Computed values

r²SCAN run on ClTeY, two-dimensional structure (remark: doubtful) finished: electron affinity = 4.20 eV
MS2 run on ordered GaTe0.25Se0.25S0.5, two-dimensional structure, -0.75% uniaxial strain along the shortest lattice vector (remark: doubtful) finished: electron affinity = 3.80 eV
GGA-PBEsol run on B3GaN2P2, two-dimensional structure finished: electron affinity = 3.66 eV
HSE run on ZrS2 (zirconium disulfide), two-dimensional structure finished: electron affinity = 4.98 eV
revTPSS run on ordered Sb2S0.5Se0.5Te2, two-dimensional structure (remark: doubtful) finished: electron affinity = 4.15 eV
HSEsol run on ordered PbS0.5Se0.5, two-dimensional structure, in-plane strain: +1.6%, biaxial (remark: doubtful) finished: electron affinity = 2.96 eV
HSE run on AgF (silver fluoride), two-dimensional structure, in-plane strain: -2%, biaxial finished: electron affinity = 5.81 eV
HISS run on Hf3TiS8, sheet, +3% biaxial strain in its plane finished: electron affinity = 5.28 eV
LDA run on GeSb2Se4, sheet (remark: doubtful) finished: electron affinity = 4.97 eV
LDA run on ordered SnSe0.75Te0.25, two-dimensional structure finished: electron affinity = 3.69 eV
PBEsol+D3 run on As2Te3 (arsenic telluride), two-dimensional structure finished: electron affinity = 4.29 eV
WC run on ordered W0.5Mo0.5S1.5Se0.5, two-dimensional structure, uniaxial strain of +2% in the sheet plane, transverse to the shortest primitive vector (remark: doubtful) finished: electron affinity = 4.35 eV